First-principles data

When CaSnO3 (P21/c) is calculated with r2SCAN, the computed maximum gap around the Fermi energy is 3.269 eV and the computed energy of the lowest unoccupied state relative to the highest occupied state is 3.269 eV. Measurements on CaSnO3 (perovskite, Pnma) find an optical gap of 4.44 eV.